Simulation summary

Crystal	Space group	System	experimental value	Method	Remark	Result
LuSeF	P63/mmc	-	-	DFT (PBEsol)	-	volume 17.1 Å^3/atom
Ir$_{2}$TaMg	P4/mmm, No. 123	-	-	PET-OMAD-S (machine-learned potential)	-	Hill-averaged shear modulus G$_{H}$ 85.34 GPa; aggregate Young's modulus Y (VRH) 219.8 GPa; C11 295.4 GPa; C12 114.2 GPa; C13 132.7 GPa; C33 214.0 GPa
BNbO$_{4}$	F-43m, No. 216	-	BNbO4 (zircon type, I41/amd): density = 5.27 g/cm³ (X-ray density)	DFT (r2SCAN)	-	length of lattice vector a 7.597 Å; calculated density 2.541 g cm⁻³; mean nearest-neighbor separation 1.521 Å
CuRh$_{3}$	P4/mmm, No. 123	-	-	hybrid DFT (HSE06)	doubtful: it includes the strain energy of another functional's geometry	formation energy per atom 0.05 eV atom⁻¹
Co$_{2}$Si$_{2}$Ge	P-3m1, No. 164	-	-	DFT (r2SCAN)	-	calculated density 6.687 g cm⁻³; mean nearest-neighbor separation 2.266 Å; length of lattice vector a 3.899 Å; lattice parameter c 4.654 Å; mean distance between the silicon site and the 11 closest atoms 2.561 Å
RuSr$_{2}$H$_{6}$	Fm-3m, No. 225	ε$_{biax}$ = +1% in the (001) plane	-	DFT (PBEsol)	-	strain energy 0.873 meV atom⁻¹; mean biaxial stress (tension positive) 1.169 GPa
CrRh2Sn	I4/mmm	-	-	optB86b-vdW	-	volume 15.0 Å^3/atom
GaCsGeSeS$_{3}$	P1, No. 1	-	-	r²SCANh	-	calculated smallest direct gap 2.606 eV
MgSiO$_{3}$ post-perovskite	Cmcm, No. 63	-1% [010] uniaxial strain	-	WC	-	strain energy 0.985 meV atom⁻¹; σ$_{uniaxial}$ (tensile > 0) -3.809 GPa
InScK$_{2}$I$_{4}$Br$_{2}$	P-1, No. 2	-	-	AM05	doubtful	electron effective mass m* 1.08 m_e
TiZr3Cu2	P4mm	-	-	AM05	-	near-Fermi-level density of states (DOS, window half-width ≈ 0.4 eV) 0.812 states/eV per atom
Pt$_{2}$TiS$_{2}$Se$_{4}$	Cm, No. 8	keeping the ZrPt$_{2}$S$_{2}$Se$_{4}$ lattice	-	HSE06+D3(BJ)	-	calculated smallest direct gap 1.221 eV
ordered Mg$_{0.5}$Hg$_{0.5}$S	R-3m, No. 166	-	-	hybrid DFT (HSE06)	-	formation energy per atom -0.83 eV atom⁻¹
GaCuTiSc	P4mm, No. 99	-	-	hybrid DFT (HSE06)	-	C13 91.44 GPa; C33 150.1 GPa; C44 80.45 GPa; polycrystalline Poisson's ratio ν (Hill average) 0.306; longitudinal wave velocity of the polycrystalline aggregate 5.476 km/s; polycrystalline shear wave velocity 2.897 km/s
Sn$_{2}$Pd	Fm-3m, No. 225	+1.5% [001] uniaxial strain	-	DFT (r2SCAN)	-	lowest Γ-point phonon frequency excluding acoustic modes (imaginary reported as negative) 120.0 cm⁻¹
MoZrS$_{4}$	Pmmn, No. 59	+2.4% [100] uniaxial strain	-	GFN1-xTB (tight binding)	doubtful: it relaxed to a cell whose proportions differ from the given one's by over 8%; without LO-TO splitting	highest-frequency Γ mode without LO–TO splitting 335 cm⁻¹
BiSnAg$_{4}$	F-43m, No. 216	-	-	r²SCAN-L	-	near-Fermi-level density of states (DOS, window half-width ≈ 0.2 eV) 0.392 states/eV per atom
NbGe2	I4/mmm	-	-	r²SCAN+SOC	-	near-Fermi-level density of states (DOS, window half-width ≈ 0.2 eV) 0.292 states/eV per atom; Fermi velocity averaged over the Fermi surface 7.319 10⁵ m/s
ZrTaC2	R-3m	-	-	r²SCAN-L	-	near-Fermi-level density of states (DOS, window half-width ≈ 0.2 eV) 0.287 states/eV per atom; Fermi velocity averaged over the Fermi surface 7.208 10⁵ m/s
ordered ZrNbAl$_{0.5}$Ga$_{0.5}$	Cmcm, No. 63	-	-	HSE12s	-	near-Fermi-level density of states (DOS, window half-width ≈ 0.4 eV) 0.683 states/eV per atom
AlAgO$_{2}$	P6$_{3}$/mmc, No. 194	ε$_{biax}$ = +2% in the (0001) plane	-	DFT (r2SCAN)	-	lowest Γ-point phonon frequency excluding acoustic modes (imaginary reported as negative) 48.78 cm⁻¹; average κ$_{L}$ at room temperature 32.48 W m-1 K-1; κ$_{ph}$(300 K) perpendicular to the c axis 32.10 W m-1 K-1; lattice thermal conductivity κ$_{L}$ along c at room temperature 33.25 W m-1 K-1; orientation-averaged phonon thermal conductivity at room temperature for isotopically pure material 32.84 W m-1 K-1
InZnAsSe	R3m, No. 160	ε$_{biax}$ = +0.5% in the (0001) plane	-	hybrid DFT (HSE06)	-	calculated energy gap 0.97 eV
Cu2Sb-type MnAlGe	P4/nmm	-1% biaxial strain in the (110) plane	unstrained MnAlGe (Cu2Sb type, P4/nmm): ordered moment = 1.7 μB (for Mn, M(I) site)	HSE12	-	near-Fermi-level density of states (DOS, window half-width ≈ 0.2 eV) 0.220 states/eV per atom; spin polarization around the Fermi energy 3.61 %; maximum site-projected spin moment 3.994 μB
ScSb$_{2}$Se$_{4}$Br	C2/m, No. 12	-	-	DFT (r2SCAN)	-	hole effective mass (harmonic mean over directions) 0.524 m_e; maximum zone-centre phonon frequency ω$_{max}$ of the modelled cell 253.2 cm⁻¹